DFT results

- CdHg6SeTeS5 (Cm): LDA (remark: doubtful: it includes the strain energy of another functional's geometry) ΔE_f -0.28 eV atom⁻¹
- CuC4NH3I (P-1), 2D form, 1 monolayer: rev-vdW-DF2 ΔE_f -0.05 eV atom⁻¹
- Ta4GaTe3SeS4 (R3m): PET-MAD-S 1.6 (machine-learned potential) ΔE_f -0.88 eV atom⁻¹
- TaNb (R-3m): OFR2 ΔE_f 0.12 eV atom⁻¹
- CaBiBS4 (C2/m), 2D form, 1 monolayer: r²SCAN+D3(BJ) ΔE_f -1.00 eV atom⁻¹
- CoAu2AgIn (P3m1): HSE06 (remark: doubtful: it includes the strain energy of another functional's geometry) ΔE_f -0.03 eV atom⁻¹
- Zn3CdHg2S6 (P1): PET-OMat-S (machine-learned potential) ΔE_f -0.55 eV atom⁻¹
- Rh5NiAl6 (Immm): LDA (remark: doubtful: it includes the strain energy of another functional's geometry) ΔE_f -0.99 eV atom⁻¹
- InSbO3 (R-3), 2D form, 1 monolayer: PBEsol+D3 (remark: doubtful: it includes the strain energy of another functional's geometry) ΔE_f -1.34 eV atom⁻¹
- SrZnC2O6 (R-3): r2SCAN ΔE_f -2.02 eV atom⁻¹
- Co2AgAl (P3m1): PBEsol ΔE_f 0.09 eV atom⁻¹
- RbBaHgBi (F-43m): HSE06 ΔE_f -0.66 eV atom⁻¹
- Zr2TiNbN4 (P-6m2): BEEF-vdW (remark: doubtful: it includes the strain energy of another functional's geometry) ΔE_f -1.44 eV atom⁻¹
- Sr4LiHgPd8Sb6 (I-42m): TM (remark: doubtful: it includes the strain energy of another functional's geometry) ΔE_f -0.74 eV atom⁻¹
- Ba4MnNi3As4N2 (P1): MACE-MPA-0 (machine-learned potential) ΔE_f -0.70 eV atom⁻¹
- Sr4CaAl9 (R-3m): r²SCAN+SOC ΔE_f -0.29 eV atom⁻¹